Computed values

formula & system & method & remark & segregation energy from a substitutional site in bulk NiAl (negative if bound) [eV] \\
\hline
substitutional Ag at the Al site of the Σ5 (310)[001] symmetric tilt grain boundary in CsCl-type NiAl & solute at the most compressed Al site of the GB, 1 atom per 0.78 nm² & DFT (r2SCAN) & not checked against measurements & 0.27 \\